formula	space group	functional	result
KC2O4N5·2H2O	P1	r2SCAN+rVV10	N 2p orbital occupancy per atom 2.9; band center ε_2p − E_VBM of occupied N states -4.47 eV; H 1s orbital occupancy per atom 0.4; band center ε_1s − E_VBM of occupied H states -5.66 eV
YRhP	I41md	r2SCAN	Y 4d orbital occupancy per atom 2.0; mean energy of the filled yttrium 4d states measured from the Fermi level -2.84 eV; Rh 4d orbital occupancy per atom 8.4; mean energy of the filled rhodium 4d states measured from the Fermi level -2.86 eV; P 3p orbital occupancy per atom 3.7; mean energy of the filled phosphorus 3p states measured from the Fermi level -3.99 eV
ZnNb4Te8	F-43m	r2SCAN+rVV10	Zn 3d orbital occupancy per atom 10; band center ε_3d − E_VBM of occupied Zn states -7.07 eV; Nb 4d orbital occupancy per atom 4.2; band center ε_4d − E_VBM of occupied Nb states -2.24 eV; Te 5s orbital occupancy per atom 1.8; band center ε_5s − E_VBM of occupied Te states -11.19 eV
monoclinic MoPt₃W	C2/m, No. 12	r2SCAN	W 5d orbital occupancy per atom 4.9; mean energy of the filled tungsten 5d states measured from the Fermi level -3.18 eV; Mo 4d orbital occupancy per atom 5.2; mean energy of the filled molybdenum 4d states measured from the Fermi level -3.02 eV; Pt 5d orbital occupancy per atom 8.8; mean energy of the filled platinum 5d states measured from the Fermi level -4.22 eV